atomic H adsorbed on Mo(110) precovered with 2.9 (CH3)3CN per nm², 1.75 nm² cell by rev-vdW-DF2 -> shortest adsorbate-to-substrate H–Mo bond distance 1.93 Å